{"compound": "hexagonal diamond Si", "system": "substitutional Ga dopant (GaSi)", "lab value": "Si (Fd-3m): defect level above the valence band 0.07 eV (for Ga, acceptor, substitutional); Si (diamond, Fd-3m): defect level above the valence band 72 meV (for Ga, acceptor, substitutional)", "method": "HSE06", "acceptor level (0/-) above Ev [eV]": 0.04, "acceptor level (0/-) below Ec [eV]": 0.93}